First-principles data

Sn6PdBa2 (space group P-3m1, no. 164), (10-10) facet, film thickness 5.9 Å | HSE06 | work function Φ: 3.21 eV
Al3PtHf3Ge2 (space group P-62m, no. 189), (10-10) facet, film thickness 17.6 Å | SG4 | work function Φ: 3.61 eV
SnFeMnTa (space group F-43m, no. 216), (110) facet, film thickness 6.4 Å | r2SCAN | work function Φ: 4.59 eV
In4CuNi (space group P4/mmm, no. 123), (101) facet, film thickness 7.1 Å | LDA | work function Φ: 4.34 eV